La2Ir3CuP4 (space group C222), Ag substituting for Ir (4-fold site), 1 in 9 by r2SCAN => average DOS within approximately ±0.4 eV of the Fermi level 0.334 states/eV per atom
C54 Si₂Ti (space group Fddd), magnesium at the titanium position, x_Mg = 12.5% by HSE06 => average DOS within approximately ±0.4 eV of the Fermi level 0.277 states/eV per atom